Simulation summary

r²SCAN run on Fe2Co2Al [R-3m, No. 166], (11-20) slab finished: γ_surf = 2.51 J/m²
r²SCAN run on Ti6Ga2N [P-3m1], (20-21) surface finished: γ_surf = 1.85 J/m²
r²SCAN run on ThFe4B [P6/mmm, No. 191], (11-20) slab finished: γ_surf = 2.16 J/m²
r²SCAN run on Al4SiC4 [Pnma, No. 62], (102) slab finished: γ_surf = 2.04 J/m²
r²SCAN run on Ag3SbS4 [I-42m, No. 121], (001) slab (remark: may be polar) finished: γ_surf = 0.61 J/m²
r²SCAN run on tetragonal Fe3B [I-4, No. 82], (110) slab finished: γ_surf = 2.34 J/m²
r²SCAN run on V-phase Ti4Ni4Si7, (501) slab, nonmagnetic calculation finished: γ_surf = 2.02 J/m²
r²SCAN run on Fe2Pt [I4_1/amd, No. 141], (118) slab finished: γ_surf = 2.03 J/m²
r²SCAN+rVV10 run on Bi2SeS2 [R-3m, No. 166], (0001) slab finished: γ_surf = 0.14 J/m²
r²SCAN run on LiSiB [F-43m, No. 216], (331) slab (remark: may be polar) finished: γ_surf = 1.81 J/m²
r²SCAN+rVV10 run on YSb3S6 [P2_1/m, No. 11], (100) slab finished: γ_surf = 0.28 J/m²
r²SCAN run on Mn2Ge [P6_3/mmc, No. 194], (11-20) slab finished: γ_surf = 1.09 J/m²
r²SCAN run on YWC2 [Pnma, No. 62], (001) slab finished: γ_surf = 1.84 J/m²
r²SCAN run on CrB-type ScSi [Cmcm], (010) surface finished: γ_surf = 1.21 J/m²
r²SCAN run on W2Co21B6 [Fm-3m, No. 225], (110) slab finished: γ_surf = 2.96 J/m²
r²SCAN run on Ir4ZnAl3 [Pmmm, No. 47], (001) slab finished: γ_surf = 2.16 J/m²
r²SCAN run on Sb2(SeO3)2(SeO4) [C2/c, No. 15], (110) slab finished: γ_surf = 0.29 J/m²
r²SCAN run on CaPrNi2O6 [P21/m], (12-1) surface finished: γ_surf = 1.26 J/m²
r²SCAN run on Nb2B3 [Cmcm], (151) surface finished: γ_surf = 2.74 J/m²
r²SCAN run on YCuSi [P63/mmc], (10-13) surface finished: γ_surf = 1.52 J/m²
r²SCAN+D4 run on P4Se5 [Pna2_1, No. 33], (101) slab (remark: perhaps lowered by a distortion) finished: γ_surf = 0.12 J/m²
r²SCAN run on Cu2Al2TeS3 [C2, No. 5], (20-1) slab finished: γ_surf = 0.48 J/m²
r²SCAN run on hexagonal MnNiGe, (10-12) slab finished: γ_surf = 1.18 J/m²
r²SCAN+rVV10 run on Rb5TlSe4 [Pmmn, No. 59], (111) slab finished: γ_surf = 0.31 J/m²
r²SCAN run on TaRu3 [P-6m2, No. 187], (0001) slab finished: γ_surf = 2.56 J/m²
r²SCAN+rVV10 run on HgBiAs [P3m1, No. 156], (11-20) slab finished: γ_surf = 0.48 J/m²
r²SCAN run on Ti5Si4 [P4_12_12, No. 92], (111) slab finished: γ_surf = 2.23 J/m²
r²SCAN run on TbTiSi [P4/nmm, No. 129], (001) slab finished: γ_surf = 0.80 J/m²
r²SCAN run on KBaP [F-43m], (111) surface (remark: may be polar) finished: γ_surf = 0.37 J/m²
r²SCAN+rVV10 run on Zn3SeS2 [Cc, No. 9], (13-3) slab finished: γ_surf = 0.64 J/m²
r²SCAN+rVV10 run on AcSb [Fm-3m, No. 225], (100) slab finished: γ_surf = 0.64 J/m²
r²SCAN run on W2N3 [Cm, No. 8], (111) slab finished: γ_surf = 2.31 J/m²